DFT results

aqueous-phase Si–O bond cleavage by H2O in a Si(OSiH₃)(CH₃)₂-OSiH₃ cluster model of low-k organosilicate glass, microsolvated by 3 additional waters, in pure water, associative channel | PBE0-D3(BJ)/SMD//B3LYP-D4 (remark: this method missed its lab check; the change with temperature is unreliable) | log10 of the per-bond transition state theory rate in s⁻¹ at 80 °C in pure H2O -7.5 | log10 of the per-bond transition state theory rate in s⁻¹ at 160 °C in pure H2O -5.5
rupture of the Si–O linkage of SiF₃-OSiH₃ (a molecular model of SiO₂) on attack by HF together with HCl in water, 3 additional explicit water molecules, 1 M preassociated etchant, associative pathway | DLPNO-CCSD(T)/CBS//B3LYP-D4 plus ωB97M-V/SMD solvation (remark: this method missed its lab check; the change with temperature is unreliable) | log10 of the Eyring rate constant per bond (s⁻¹) at 80 °C and 1 M preassociated etchant 4.8
aqueous reaction of water with the GaSb model cluster Ga(OH)₂(H₂O)-SbH₂ that breaks the Ga–Sb bond, hydrolyzed in pure water, 3 more waters included explicitly | LC-ωPBE-D3(BJ)/SMD//B3LYP-D4 (remark: this method missed its lab check; the change with temperature is unreliable; the metal has fewer neighbors than in many solids, so may react far more easily than its film; the metal may hold too few waters; ωB97M-V's barriers on metals are below measured ones) | log10 of the per-bond transition state theory rate in s⁻¹ at 80 °C in pure H2O -1.1 | log10 of the per-bond transition state theory rate in s⁻¹ at 160 °C in pure H2O -0.3
Ga-P hydrolysis step in acidic wet etching of GaP (modeled by the Ga(OH)₂(H₂O)-PH₂ cluster) with aqueous H₃O⁺, hydrolytic pathway, 1 M etchant, 4 added explicit waters | r2SCAN-D4/SMD//B3LYP-D4 (remark: this method missed its lab check; the change with temperature is unreliable; the metal has fewer neighbors than in many solids, so may react far more easily than its film; the metal may hold too few waters; ωB97M-V's barriers on metals are below measured ones) | lg(k/s⁻¹) per bond from Eyring theory at 80 °C and c(etchant) = 1 mol/L 4.8 | lg(k/s⁻¹) per bond from Eyring theory at 160 °C and c(etchant) = 1 mol/L 6.2
Ge-Sn bond oxidation in GeSn (modeled as a GeH₃-SnH₃ cluster) by peracetic acid (PAA) in aqueous solution, extra explicit H2O: 3, etchant: 1 mol/L, mechanism: one-step oxidation | PBE0-D3(BJ)/SMD//B3LYP-D4 (remark: this method missed its lab check; the change with temperature is unreliable; B3LYP-D4 and ωB97M-V disagree, so the saddle may be misplaced) | lg(k/s⁻¹) per bond from Eyring theory at 80 °C and c(etchant) = 1 mol/L -5.8
aqueous-phase Si-N cleavage by HF + H₃PO₄ in Si(NH₂)₂(OH)-NHSiH₃ (SiN cluster model), 3 additional explicit water molecules, 1 M preassociated etchant, associative pathway | PBE0-D3(BJ)/SMD//B3LYP-D4 (remark: this method missed its lab check; the change with temperature is unreliable; the vibrations don't confirm a saddle; probably overstates the barrier, as another protonated group would leave first; ωB97M-V's Si-N barriers are far below those from measured etch rates) | log10 of the Eyring rate constant per bond (s⁻¹) at 80 °C and 1 M preassociated etchant 3.0 | log10 of the Eyring rate constant per bond (s⁻¹) at 160 °C and 1 M preassociated etchant 5.0
Ti-O hydrolysis step in acidic wet etching of TiO₂ (modeled by the Ti(OH)₂F-OTi(OH)₃ cluster) with aqueous H₃O⁺, hydrolytic pathway, 1 M etchant, 3 added explicit waters | PBE0-D3(BJ)/SMD//B3LYP-D4 (remark: this method missed its lab check; the change with temperature is unreliable; the metal has fewer neighbors than in many solids, so may react far more easily than its film; the metal may hold too few waters; ωB97M-V's barriers on metals are below measured ones; forms with a further bridge, which can be much lower, were left out) | lg(k/s⁻¹) per bond from Eyring theory at 80 °C and c(etchant) = 1 mol/L 5.8 | lg(k/s⁻¹) per bond from Eyring theory at 160 °C and c(etchant) = 1 mol/L 5.1
the aqueous cleavage of the Si-N bond of Si(NHSiH3)2F-NHSiH3 (a cluster model of silicon nitride) by NH2O⁻, 3 further explicit waters, etchant at 1 mol/L, associative path | LC-ωPBE-D3(BJ)/SMD//B3LYP-D4 (remark: this method missed its lab check; the change with temperature is unreliable; ωB97M-V's Si-N barriers are far below those from measured etch rates) | lg(k/s⁻¹) per bond from Eyring theory at 80 °C and c(etchant) = 1 mol/L 3.4
the aqueous cleavage of the Ga-As bond of Ga(OH)2(H2O)-AsH2 (a cluster model of GaAs) by HF, 3 further explicit waters, etchant at 1 mol/L, a path on which the metal first binds the new group | ωB97M-V/C-PCM//B3LYP-D4 (remark: this method missed its lab check; the change with temperature is unreliable; the metal has fewer neighbors than in many solids, so may react far more easily than its film; the metal may hold too few waters; ωB97M-V's barriers on metals are below measured ones) | lg(k/s⁻¹) per bond from Eyring theory at 80 °C and c(etchant) = 1 mol/L -1.2
NH₃-assisted hydrolysis of the Si–N bond in the silicon nitride cluster model SiF₃-NHSiH₃ in aqueous solution, associative attack at 1 molar etchant, with 3 more water molecules included explicitly | LC-ωPBE-D3(BJ)/SMD//B3LYP-D4 (remark: this method missed its lab check; the change with temperature is unreliable; ωB97M-V's Si-N barriers are far below those from measured etch rates) | lg(k/s⁻¹) per bond from Eyring theory at 80 °C and c(etchant) = 1 mol/L 7.2
aqueous cleavage of the Si-N bond of Si(OSi(OH)3)(OH)2-NHSiH3 (a cluster model of nitride with silica on it) by HF2⁻, associative attack at 1 molar etchant, with 3 more water molecules included explicitly | ωB97M-V/C-PCM//B3LYP-D4 (remark: this method missed its lab check; the change with temperature is unreliable; ωB97M-V's Si-N barriers are far below those from measured etch rates) | lg(k/s⁻¹) per bond from Eyring theory at 80 °C and c(etchant) = 1 mol/L 3.9
breaking of the Si-Si dimer bond of Si(OH)-Si by OH⁻ in aqueous solution (silicon modeled as a nine-atom Si(100) cage, terminated with H), 3 extra explicit H2O, [etchant] = 1 M, direct route, no adduct | r2SCAN-D4/SMD//B3LYP-D4 (remark: this method missed its lab check; the change with temperature is unreliable; a lower path may exist) | lg(k/s⁻¹) per bond from Eyring theory at 80 °C and c(etchant) = 1 mol/L 2.8